Computed values

Within SCAN, tetragonal In2SnSe (No. 122) is found to have a computed electronic band gap of 0.00 eV. tetragonal Hf2SiGeO8 (No. 119) was studied in SOGGA, where its computed electronic band gap equals 4.85 eV. K5H3F2 (C2/m) was studied in DFT-HSE06, where its computed electronic band gap equals 5.00 eV. Within rev-vdW-DF2, a sheet of monoclinic InSbS4 (No. 10) (1 layer) is found to have a computed electronic band gap of 0.38 eV. Within DFT-HSE06, the (001) surface of FeAs4 (C2/m) (9.3 Å film) is found to have a computed electronic band gap of 0.00 eV. Within DFT-r2SCAN, a sheet of W2ReMoS6Se2 is found to have a computed electronic band gap of 0.00 eV. The (101) surface of Cr2Rh3Zn (P4/mmm) (11.3 Å film) was studied in optB86b-vdW (remark: doubtful), where its computed electronic band gap equals 0.00 eV. A (100) film of TiSiSb (about 9 Å thick (on the ordered crystal's own axes), with V for the outermost Ti) was studied in DFT-r2SCAN, where its computed electronic band gap equals 0.00 eV. rhombohedral Co2AuSn4 (10-11) (No. 166) (10.7 Å film) was studied in DFT-HSE06, where its computed electronic band gap equals 0.00 eV. In the lab, bulk BaO (rocksalt, Fm-3m) shows a band gap of 4.0 eV. Within DFT-PBEsol, NiAs-type BaO (11-20) (No. 194) (15.0 Å film) is found to have a computed electronic band gap of 1.30 eV. Os4Si3Ge (R3) was studied in evGW0@PBEsol, where its computed electronic band gap equals 0.83 eV. A (001) film of ThC (about 8 Å thick, with Y for the outermost Th) was studied in PBEsol+SOC, where its computed electronic band gap equals 0.00 eV. Within r2SCAN+rVV10, monoclinic Ta3Mo8 (001) (No. 12) (11.9 Å film) is found to have a computed electronic band gap of 0.00 eV. Within DFT-HSE06, NiVO4 (C2/m) (remark: doubtful) is found to have a computed electronic band gap of 0.93 eV. Within vdW-DF-cx, monoclinic Ge2PtS2Te2 (No. 12) is found to have a computed electronic band gap of 0.21 eV. Within DFT-HSE06, monoclinic Sr3In4Ge2 (No. 12) is found to have a computed electronic band gap of 0.00 eV. triclinic IrRh3P8 (No. 1) was studied in LC-ωPBE, where its computed electronic band gap equals 5.42 eV. cubic La2IrPd (110) (No. 225) (7.6 Å film) was studied in r2SCAN+SOC, where its computed electronic band gap equals 0.00 eV. Within HISS+SOC, triclinic La3AuS6 (110) (No. 2) (3.6 Å film) is found to have a computed electronic band gap of 2.27 eV. monoclinic Cu2HfSe3 (No. 11) was studied in HLE17, where its computed electronic band gap equals 0.77 eV. Within DFT-HSE06, a (010) film of InSn5 (about 14 Å thick ({110} on the underlying tetragonal axes)) is found to have a computed electronic band gap of 0.00 eV. monoclinic Hg3ZnS4 (No. 8) was studied in HISS+SOC, where its computed electronic band gap equals 1.30 eV. Within r2SCAN+D3(BJ)-ATM, monoclinic LaSeO3F (001) (No. 11) (6.7 Å film) is found to have a computed electronic band gap of 4.73 eV. Within DFT-HSE06, trigonal MoMnGaC (No. 164) is found to have a computed electronic band gap of 0.00 eV.